## HfZr5Si4 (space group Amm2)
r2SCAN meta-GGA results
average volume per atom: 18.6 Å³ per atom

## Au2BaSe4Si (space group I222)
HSE06 hybrid DFT results
min[E_CB2(k) − E_CB1(k)] for k near the CBM (HSE06, up to 5 eV): 1.06 eV

## AgBaFSe (space group P4/nmm), temperature: 300, bands: hse06, carriers: electrons, doping: 19
strained cells' levels (r2SCAN, without spin-orbit coupling) results
electron DP constant: 2.5 eV

## Al3Li3Ni2 (space group P-62m), (20-21) surface plane
r2SCAN meta-GGA results
E_surf: 1.25 J/m2

## hexagonal cadmium(II) sulfide, carriers: electrons
HSE06 hybrid DFT results
minimum vertical separation between the two lowest conduction bands near the CBM (HSE06): 1.56 eV
min[E_CB2(k) − E_CB1(k)] for k near the CBM (HSE06, up to 5 eV): 1.56 eV

## LaMoO4 (space group P21/c), (011) surface plane
r2SCAN meta-GGA results
E_vac − E_VBM: 4.38 eV

## Na3O6SbSr2 (space group C2/m), (131) surface plane
r2SCAN meta-GGA results
E_vac − E_VBM: 4.06 eV

## Au3Zn (space group Cmce)
r2SCAN meta-GGA results
calculated band gap Eg: 0.00 eV

## RhS6Ti3 (space group R-3)
r2SCAN meta-GGA results
magnetization M: 0.00 μB/atom

## CdNi2O6Te (space group R3)
r2SCAN+U results
calculated min. direct gap: 2.03 eV
calculated Eg^SOC: 1.89 eV

## Ti4WC5 (space group I4/m)
isotropic Eliashberg theory in r2SCAN results
r2SCAN-based critical temperature within the isotropic Migdal–Eliashberg formalism: 2.9 K

## SeTe2Zn3 (space group Cc)
r2SCAN meta-GGA results
average volume per atom: 26.5 Å³ per atom

## Al3Ca2Sn (space group Cm)
r2SCAN meta-GGA results
average volume per atom: 23.8 Å³ per atom

## CGa3N3Si (space group Pm)
r2SCAN+rVV10 results
average volume per atom: 11.0 Å³ per atom

## SrTa8O14 (space group Pbam)
perturbation theory (r2SCAN) results
ε∞ used in AMSET: 8.6

## TiV3O9 (space group C2/m)
r2SCAN+U results
remark: the magnetic order is undecided
maximum atomic magnetic moment μ_max: 0.70 μ_B
magnetic polarization J: 0.08 T
energy advantage of parallel spin alignment over the best alternative arrangement: 0.0 meV per magnetic atom

## Fe8Ir (space group R-3)
r2SCAN meta-GGA results
theoretical density: 9.71 g cm⁻³
decomposition energy ΔEd (compound minus competing phases): 2 meV per atom
cohesive energy: 5.02 eV/atom
DOS(EF): 0.64 per eV per atom

## CsTaSBr4 (space group C2)
r2SCAN meta-GGA results
K0: 9 GPa

## orthorhombic chromium monoboride
r2SCAN meta-GGA results
theoretical density: 6.30 g cm⁻³
decomposition energy ΔEd (compound minus competing phases): 6 meV per atom
cohesive energy: 5.24 eV/atom
DOS(EF): 0.53 per eV per atom
experimental value: density = 6.2 g/cm³ (single crystal)

## Y2BeO4 (space group Pnma), temperature: 300
Boltzmann equation in the hybrid HSE06 results
HSE06-BTE ⟨κl⟩ at 300 K: 4.15 W/m·K
κL along the lowest-κ direction at 300 K (HSE06, BTE): 3.58 W/m·K
κL,max/κL,min at 300 K (HSE06, BTE): 1.46
mean frequency-normalised phonon linewidth at 300 K from HSE06 Boltzmann transport: 4.22 %
off-diagonal fraction κOD/κL at 300 K from phonon Boltzmann transport at the HSE06 level: 12.74 %

## GaPSZn (space group R3m)
an independent-particle absorption spectrum (r2SCAN, shifted to HSE06's gap) results
calculated optical absorption edge minus bandgap: 0.44 eV
optical birefringence at 589 nm: 0.057
index of refraction at 589 nm: 2.79

## Sc5Sb4Te (space group Immm), (105) surface
r2SCAN+rVV10 results
E_surf: 0.69 J/m2

## CoFe5 (space group Cmmm), (041) surface plane
r2SCAN meta-GGA results
E_surf: 2.78 J/m2

## AlBCu2S4 (space group I-4)
a learned potential, quasi-harmonic to first order, on a structure that the potential relaxed and DFT didn't results
direction-averaged linear CTE at 300 K (MLIP): 8.2 ×10⁻⁶ K⁻¹
mean linear thermal expansion coefficient from 300 to 1000 K predicted by a machine-learning potential: 9.5 ×10⁻⁶ K⁻¹
Grüneisen γ (300 K, ML potential): 1.19
thermal pressure coefficient at 300 K from a machine-learning potential: 2.48 MPa/K
MLIP-predicted coefficient of thermal expansion αa at 300 K: 12.8 ×10⁻⁶ K⁻¹
αb (300 K, MLIP): 12.8 ×10⁻⁶ K⁻¹